Computed values

With transition-state theory on ωB97M(2)//PBE0-D3(BJ), we obtain for the gas-phase reaction SiF3(NHiPr) → SiF3(NH2) + propene (remark: not checked against measurements) a common logarithm of the unimolecular rate coefficient in the high-pressure limit (s⁻¹), 200 °C of -20.4, a common logarithm of the unimolecular rate coefficient in the high-pressure limit (s⁻¹), 300 °C of -14.5 and a common logarithm of the unimolecular rate coefficient in the high-pressure limit (s⁻¹), 400 °C of -10.3.

Calculations on a parallel-aligned WS₂ bilayer undergoing in-plane interlayer translation from AbA BcB to AbA CaC registry (ε_biaxial = -2%, registry given bottom first, anions in caps) with optB86b-vdW (remark: not checked against measurements) yield an a (constrained to the lattice constant of an identically strained monolayer) of 3.105 Å, a change in electrostatic potential difference across the slab (vacuum above minus vacuum below) of 100.2 mV, a switchable 2D polarization (half the absolute change in out-of-plane dipole moment per unit area) of 0.443 pC/m, a C11 component of the monolayer's 2D stiffness tensor of 175.7 N/m and a C12 component of the monolayer's 2D stiffness tensor of 35.7 N/m.

Calculations on the elementary step CH₃CH₂OH* + * → CH₃CHOH* + H* on Cu(111) with r2SCAN+rVV10//rev-vdW-DF2 (remark: the same calculation in rev-vdW-DF2 missed its lab check) yield a barrier height from the adsorbed reactant to the transition state of 1.37 eV and an Ea,app (from the gas-phase reactant) of 0.70 eV.

Calculations on hcp Ru (202̄3)[12̄10] symmetric tilt grain boundary with DFT-PBEsol (remark: the same calculation in r2SCAN missed its lab check) yield an excess energy of the grain boundary per unit area of 1.888 J/m^2.

Calculations on one V atom on a perfect, vacancy-free 1T-HfS₂ ML sheet (freestanding) with r2SCAN+rVV10 (remark: not checked against measurements; the saddle is unconfirmed; an electronic state is unsure; assumes that the spin changes freely) yield a barrier to cross the sheet from its landing position of 2.92 eV.

Calculations on the gas-phase dissociative ionization e⁻ + ZnMe(nBu) → ZnMe⁺ + nBu + 2 e⁻ with ωB97M-V//ωB97X-D3(BJ) (remark: not checked against measurements) yield a thermochemical threshold at 0 K of 10.19 eV.

With ωB97M-V/SMD//B3LYP-D4 with no outer waters, we obtain for the [Ru(H₂PO₄)(H₂O)₅]²⁺ complex in water (octahedral, doublet, ligand bound by 1 phosphoryl O, protonated at phosphoryl O ×2; ligand, in any protonation state: phosphate) a Wiberg bond order from Ru to the ligand's phosphoryl O of 0.50, a lowest Ru–O(H2O) WBI of 0.34 and a max. WBI(Ru–OH2) of 0.40.

With HSE06 (partly with r2SCAN force constants) + T-matrix and Boltzmann transport, we obtain for Co on Mg's site in MgO (space group Fm-3m) (charge +1, no free-carrier scattering, 1e20 defects/cm³) (remark: the same calculation in r2SCAN missed its lab check on dopants that give free carriers; the defect's scattering is probably a little low) a lattice contribution to thermal conductivity at 300 K including boundary scattering with Lb = 20 nm of 18.0 W/m·K, a lattice contribution to thermal conductivity at 300 K including boundary scattering with Lb = 100 nm of 28.8 W/m·K and a lattice contribution to thermal conductivity at 300 K including boundary scattering with Lb = 1000 nm of 39.0 W/m·K.